| Crystal | Symmetry | Method | Result |
|---|---|---|---|
| Ti₂NbAl₃ | Cmmm, No. 65 | DFT-r2SCAN | stiffness coefficient c11 179 GPa; stiffness coefficient c12 121 GPa; stiffness coefficient c13 98.1 GPa; stiffness coefficient c22 185 GPa; stiffness coefficient c23 96.2 GPa; stiffness coefficient c33 196 GPa |
| YNiPtGa | P6₃mc, No. 186 | DFT-r2SCAN | stiffness coefficient c11 192 GPa; stiffness coefficient c12 109 GPa; stiffness coefficient c13 68.5 GPa; stiffness coefficient c33 140 GPa; stiffness coefficient c44 39.7 GPa |
| C₁₀H₈N₂O₄S | P1̄, No. 2 | r2SCAN+rVV10 | stiffness coefficient c45 6.4 GPa; stiffness coefficient c46 -1.0 GPa; stiffness coefficient c56 0.7 GPa |
| V₅WMo₆ | Immm, No. 71 | DFT-r2SCAN | stiffness coefficient c11 355 GPa; stiffness coefficient c12 160 GPa; stiffness coefficient c13 229 GPa; stiffness coefficient c22 430 GPa; stiffness coefficient c23 160 GPa; stiffness coefficient c33 355 GPa |
| CrIrF₆ | R3̄, No. 148 | r2SCAN+U | stiffness coefficient c15 -11.1 GPa |
| Sr₂Cu₂Zn₃ | C2/m, No. 12 | DFT-r2SCAN | stiffness coefficient c46 6.8 GPa |
| VTeSe | C2/m, No. 12 | r2SCAN+rVV10 | stiffness coefficient c46 -4.9 GPa |
| Sc₂In₂S | R3̄m, No. 166 | DFT-r2SCAN | stiffness coefficient c11 109 GPa; stiffness coefficient c12 30.4 GPa; stiffness coefficient c13 48.3 GPa; stiffness coefficient c33 156 GPa; stiffness coefficient c44 18.0 GPa; stiffness coefficient c14 9.9 GPa |
| V2MoAu | P4/mmm | DFT-r2SCAN | stiffness coefficient c11 315 GPa; stiffness coefficient c12 127 GPa; stiffness coefficient c13 134 GPa; stiffness coefficient c33 261 GPa; stiffness coefficient c44 90.3 GPa; stiffness coefficient c66 92.5 GPa |
| Ba₃LaY₂Te₆ | C2/m, No. 12 | r2SCAN+rVV10 | stiffness coefficient c46 19.0 GPa |
| La₃Au₂Ga₄ | C2/m, No. 12 | DFT-r2SCAN | stiffness coefficient c11 128 GPa; stiffness coefficient c12 54.7 GPa; stiffness coefficient c13 41.7 GPa; stiffness coefficient c22 149 GPa; stiffness coefficient c23 51.2 GPa; stiffness coefficient c33 124 GPa |
| Ba2Ni7F18 | P-1 | r2SCAN+U | stiffness coefficient c11 138 GPa; stiffness coefficient c12 63.2 GPa; stiffness coefficient c13 59.0 GPa; stiffness coefficient c22 141 GPa; stiffness coefficient c23 60.0 GPa; stiffness coefficient c33 120 GPa |
| CoIr₂Te₆ | C2/m, No. 12 | DFT-r2SCAN | stiffness coefficient c46 9.6 GPa |
| C10H6BrNO2 | P-1 | r2SCAN+rVV10 | stiffness coefficient c45 -4.7 GPa; stiffness coefficient c46 -3.2 GPa; stiffness coefficient c56 3.1 GPa |
| CaCuGeO₄·H₂O | P2₁/c, No. 14 | DFT-r2SCAN | stiffness coefficient c44 50.8 GPa; stiffness coefficient c55 30.5 GPa; stiffness coefficient c66 52.6 GPa; stiffness coefficient c15 5.3 GPa; stiffness coefficient c25 5.7 GPa; stiffness coefficient c35 -9.4 GPa |
| Fe₄(PO₄)₃ | Cc, No. 9 | r2SCAN+U | stiffness coefficient c44 32.6 GPa; stiffness coefficient c55 53.5 GPa; stiffness coefficient c66 48.7 GPa; stiffness coefficient c15 9.6 GPa; stiffness coefficient c25 5.9 GPa; stiffness coefficient c35 -15.8 GPa |